First-principles data

According to harmonic transition-state theory on optB88-vdW//rev-vdW-DF2, the Langmuir–Hinshelwood step Al(CH3)2* + RhCl(CO)2* → Al(CH3)2Cl* + Rh(CO)2* on Rh(111) (remark: the same calculation in rev-vdW-DF2 missed its lab check on barriers; a ligand is bound by another atom than usual) has a log10 of the backward rate constant in site⁻¹ s⁻¹ at 300 °C and unit coverages of 12.0.